First-principles data

With TASK on r2SCAN geometries, we obtain for Si3Ge (P-4m2) with As on 1.04% of the Si sites (3.8×10²⁰ cm⁻³) (ordered alloy, periodic array of neutral dopants, site beside 2 Si and 2 Ge, at the undoped r2SCAN lattice, site symmetry mm2, no spin-orbit coupling) (remark: not checked against measurements; another form is close in energy, and other methods may prefer it; the sampled k-points may miss some valleys) a Fermi level relative to the conduction band minimum of the undoped host at the same electron concentration with a jellium background of 0.350 eV.

With LAK on r2SCAN geometries, we obtain for Se-doped BAs (F-43m, 3.12% of As sites substituted, 1.1×10²¹ cm⁻³) (periodically repeated neutral dopants, lattice constants fixed at the undoped r2SCAN values, no SOC) (remark: not checked against measurements) a height of the Fermi level above the conduction band bottom of 0.272 eV.

Calculations on heavily doped AlP (F-43m) with 3.12% substitution of P by Te ([Te] = 7.6×10²⁰ cm⁻³) (periodically repeated neutral dopants, lattice constants fixed at the undoped r2SCAN values, no SOC) with r²SCAN (remark: not checked against measurements; the Fermi level is uncertain) yield a height of the Fermi level above the conduction band bottom of 0.324 eV.

With LAK on r2SCAN geometries, we obtain for aluminum-doped Zn$_2$SnO$_4$ (P$_{4122}$) with Al substituting on 3.12% of Zn sites (7.7×10²⁰ cm⁻³) (periodic neutral impurity centers, 6 O in the first coordination shell, pristine r2SCAN lattice vectors, non-SOC calculation) (remark: not checked against measurements) a height of the Fermi level above the conduction band bottom of 0.939 eV.

Calculations on crystalline InGaZnO$_4$ (R3m) at a substitutional Re doping level of 1.4×10²¹/cm³ (Zn-site fraction 11.1%) (crystal with Ga and Zn in different layers, neutral dopants repeated periodically, lattice constants of the undoped crystal (r2SCAN), site symmetry 1, SOC excluded) with r²SCAN (remark: not checked against measurements; another form is close in energy, and other methods may prefer it) yield a Fermi level relative to the conduction band minimum of the undoped host at the same electron concentration with a jellium background of 1.344 eV.

With r²SCAN, we obtain for Zn$_2$SnO$_4$ (P$_{4122}$) doped with 3.1×10^21 cm^-3 Sb on Sn sites (25% substitution) (periodically repeated neutral dopants, lattice constants fixed at the undoped r2SCAN values, no SOC) (remark: not checked against measurements) a height of the Fermi level above the conduction band bottom of 1.784 eV.

With LAK on r2SCAN geometries, we obtain for MgZnO2 (Pmc21) with Al on 6.25% of the Mg sites (1.3×10²¹ cm⁻³) (ordered alloy, periodic array of neutral dopants, at the undoped r2SCAN lattice, no spin-orbit coupling) (remark: not checked against measurements) a height of the Fermi level above the conduction band bottom of 1.076 eV.

Calculations on InGaZnO$_4$ (space group R3m) with 4% Sn substitution on the Zn sublattice (4.9×10²⁰ cm⁻³) (crystalline, Ga and Zn in distinct layers, ordered neutral dopants, lattice constants fixed at pristine r2SCAN values, SOC neglected) with LAK on r2SCAN geometries (remark: not checked against measurements) yield a height of the Fermi level above the conduction band bottom of 1.050 eV.